Computed values

* Hf₂Rh₃Sn (P3̄m1): r2SCAN meta-GGA states at the Fermi level per eV per atom of its element (Hf 5d) 0.41, states at the Fermi level per eV per atom of its element (Rh 4d) 0.61, states at the Fermi level per eV per atom of its element (Sn 5s) 0.030, states at the Fermi level per eV per atom of its element (Sn 5p) 0.42
* ScBC (P6₃/mmc): r2SCAN meta-GGA states at the Fermi level per eV per atom of its element (Sc 3d) 0.24, states at the Fermi level per eV per atom of its element (B 2p) 0.048, states at the Fermi level per eV per atom of its element (C 2p) 0.041
* Ti₃PdAl₂C (Fd3̄m): r2SCAN meta-GGA states at the Fermi level per eV per atom of its element (Ti 3d) 1.54, states at the Fermi level per eV per atom of its element (Pd 4d) 0.24, states at the Fermi level per eV per atom of its element (Al 3p) 0.50, states at the Fermi level per eV per atom of its element (C 2p) 0.060
* V12P7 (P-6): r2SCAN meta-GGA states at the Fermi level per eV per atom of its element (V 3d) 0.69, states at the Fermi level per eV per atom of its element (P 3p) 0.074
* Mg₂IrZn (Pmmn): r2SCAN meta-GGA states at the Fermi level per eV per atom of its element (Ir 5d) 0.50, states at the Fermi level per eV per atom of its element (Zn 3d) 0.007
* WCo₇ (P6̄m2): r2SCAN meta-GGA states at the Fermi level per eV per atom of its element (W 5d) 0.62, states at the Fermi level per eV per atom of its element (Co 3d) 0.91
* HfNiPdIn (F4̄3m): r2SCAN meta-GGA states at the Fermi level per eV per atom of its element (Hf 5d) 0.86, states at the Fermi level per eV per atom of its element (Ni 3d) 0.72, states at the Fermi level per eV per atom of its element (Pd 4d) 0.30, states at the Fermi level per eV per atom of its element (In 5s) 0.023, states at the Fermi level per eV per atom of its element (In 5p) 0.38
* HfTi₂ (Cmcm): r2SCAN meta-GGA states at the Fermi level per eV per atom of its element (Hf 5d) 0.53, states at the Fermi level per eV per atom of its element (Ti 3d) 0.92
* La₃In₄Ge (I4/mcm): r2SCAN meta-GGA states at the Fermi level per eV per atom of its element (La 5d) 0.83, states at the Fermi level per eV per atom of its element (La 4f) 0.11, states at the Fermi level per eV per atom of its element (In 5s) 0.036, states at the Fermi level per eV per atom of its element (In 5p) 0.43, states at the Fermi level per eV per atom of its element (Ge 4s) 0.004, states at the Fermi level per eV per atom of its element (Ge 4p) 0.90
* Y₆Bi₂AsTe₃ (C2/m): r²SCAN+rVV10 states at the Fermi level per eV per atom of its element (Y 4d) 0.59, states at the Fermi level per eV per atom of its element (Bi 6s) 0.005, states at the Fermi level per eV per atom of its element (Bi 6p) 0.083, states at the Fermi level per eV per atom of its element (As 4s) 0.003, states at the Fermi level per eV per atom of its element (As 4p) 0.033, states at the Fermi level per eV per atom of its element (Te 5s) 0.003
* CaLa₃Y₂Te₆ (C2/m): r²SCAN+rVV10 states at the Fermi level per eV per atom of its element (Ca 3d) 0.30, states at the Fermi level per eV per atom of its element (La 5d) 1.15, states at the Fermi level per eV per atom of its element (La 4f) 0.23, states at the Fermi level per eV per atom of its element (Y 4d) 0.88, states at the Fermi level per eV per atom of its element (Te 5s) 0.005, states at the Fermi level per eV per atom of its element (Te 5p) 0.079
* Pd₉Cu₂Zn (P4/mmm): r2SCAN meta-GGA states at the Fermi level per eV per atom of its element (Pd 4d) 1.16, states at the Fermi level per eV per atom of its element (Cu 3d) 0.16, states at the Fermi level per eV per atom of its element (Zn 3d) 0.010
* Zr₂TiIr₃ (Imma): r2SCAN meta-GGA states at the Fermi level per eV per atom of its element (Zr 4d) 0.57, states at the Fermi level per eV per atom of its element (Ti 3d) 0.38, states at the Fermi level per eV per atom of its element (Ir 5d) 0.20
* Sc4Rh2PdZn (R-3m): r2SCAN meta-GGA states at the Fermi level per eV per atom of its element (Sc 3d) 0.50, states at the Fermi level per eV per atom of its element (Rh 4d) 0.40, states at the Fermi level per eV per atom of its element (Pd 4d) 0.21, states at the Fermi level per eV per atom of its element (Zn 3d) 0.010
* Ba₃Ga₂Al₄ (C2/m): r2SCAN meta-GGA states at the Fermi level per eV per atom of its element (Ba 5d) 0.67, states at the Fermi level per eV per atom of its element (Ga 4s) 0.026, states at the Fermi level per eV per atom of its element (Ga 4p) 0.34, states at the Fermi level per eV per atom of its element (Al 3p) 0.41
* Y₄NiAg (F4̄3m): r2SCAN meta-GGA states at the Fermi level per eV per atom of its element (Y 4d) 0.93, states at the Fermi level per eV per atom of its element (Ni 3d) 0.16, states at the Fermi level per eV per atom of its element (Ag 4d) 0.046
* Ba₂MgZn₃Ga₄ (P4̄m2): r2SCAN meta-GGA states at the Fermi level per eV per atom of its element (Ba 5d) 0.58, states at the Fermi level per eV per atom of its element (Zn 3d) 0.014, states at the Fermi level per eV per atom of its element (Ga 4s) 0.042, states at the Fermi level per eV per atom of its element (Ga 4p) 0.62
* CdI2-type nickel ditelluride: r²SCAN+rVV10 states at the Fermi level per eV per atom of its element (Ni 3d) 0.54, states at the Fermi level per eV per atom of its element (Te 5s) 0.026, states at the Fermi level per eV per atom of its element (Te 5p) 0.44
* La₆Rh₃Cu (P2₁/m): r2SCAN meta-GGA states at the Fermi level per eV per atom of its element (La 5d) 0.70, states at the Fermi level per eV per atom of its element (La 4f) 0.066, states at the Fermi level per eV per atom of its element (Rh 4d) 0.11, states at the Fermi level per eV per atom of its element (Cu 3d) 0.049
* Y₄PtAl (F4̄3m): r2SCAN meta-GGA states at the Fermi level per eV per atom of its element (Y 4d) 0.98, states at the Fermi level per eV per atom of its element (Pt 5d) 0.15, states at the Fermi level per eV per atom of its element (Al 3p) 0.42
* YMgZr₂N (P4/mmm): r2SCAN meta-GGA states at the Fermi level per eV per atom of its element (Y 4d) 0.51, states at the Fermi level per eV per atom of its element (Zr 4d) 0.86, states at the Fermi level per eV per atom of its element (N 2p) 0.047
* SrGa (Cmcm): r2SCAN meta-GGA states at the Fermi level per eV per atom of its element (Sr 4d) 0.68, states at the Fermi level per eV per atom of its element (Ga 4s) 0.025, states at the Fermi level per eV per atom of its element (Ga 4p) 0.94
* Fe₃Rh (P4/mmm): r2SCAN meta-GGA states at the Fermi level per eV per atom of its element (Fe 3d) 0.27, states at the Fermi level per eV per atom of its element (Rh 4d) 0.16
* Zr₃FePd₁₂ (P4/mmm): r2SCAN meta-GGA states at the Fermi level per eV per atom of its element (Zr 4d) 0.12, states at the Fermi level per eV per atom of its element (Fe 3d) 0.43, states at the Fermi level per eV per atom of its element (Pd 4d) 0.023
* Ag₄PdF₅ (I4/m): r2SCAN meta-GGA states at the Fermi level per eV per atom of its element (Ag 4d) 0.038, states at the Fermi level per eV per atom of its element (Pd 4d) 0.25, states at the Fermi level per eV per atom of its element (F 2p) 0.063
* Ta₄NiGe (P4/mcc): r2SCAN meta-GGA states at the Fermi level per eV per atom of its element (Ta 5d) 0.78, states at the Fermi level per eV per atom of its element (Ni 3d) 0.45, states at the Fermi level per eV per atom of its element (Ge 4s) 0.010, states at the Fermi level per eV per atom of its element (Ge 4p) 0.034
* Li₂Mg₂NiPtIn₂ (P4̄m2): r2SCAN meta-GGA states at the Fermi level per eV per atom of its element (Ni 3d) 0.56, states at the Fermi level per eV per atom of its element (Pt 5d) 0.22, states at the Fermi level per eV per atom of its element (In 5s) 0.052, states at the Fermi level per eV per atom of its element (In 5p) 0.63
* Sc₇Pd₂TeSe (Imm2): r2SCAN meta-GGA states at the Fermi level per eV per atom of its element (Sc 3d) 1.08, states at the Fermi level per eV per atom of its element (Pd 4d) 0.11, states at the Fermi level per eV per atom of its element (Te 5s) 0.011, states at the Fermi level per eV per atom of its element (Te 5p) 0.033, states at the Fermi level per eV per atom of its element (Se 4p) 0.042
* Zr4FeRh (I422): r2SCAN meta-GGA states at the Fermi level per eV per atom of its element (Zr 4d) 1.00, states at the Fermi level per eV per atom of its element (Fe 3d) 0.61, states at the Fermi level per eV per atom of its element (Rh 4d) 0.26
* gadolinium hexaboride (GdB₆) (Pm3̄m): r2SCAN meta-GGA states at the Fermi level per eV per atom of its element (Gd 5d) 0.35, states at the Fermi level per eV per atom of its element (Gd 4f) 0.28, states at the Fermi level per eV per atom of its element (B 2p) 0.066
* HoCuAl (P6̄2m): r2SCAN meta-GGA states at the Fermi level per eV per atom of its element (Ho 5d) 0.88, states at the Fermi level per eV per atom of its element (Cu 3d) 0.094, states at the Fermi level per eV per atom of its element (Al 3p) 0.52
* Ni₄Zn₃Si (P4/mmm): r2SCAN meta-GGA states at the Fermi level per eV per atom of its element (Ni 3d) 0.42, states at the Fermi level per eV per atom of its element (Zn 3d) 0.009, states at the Fermi level per eV per atom of its element (Si 3p) 0.22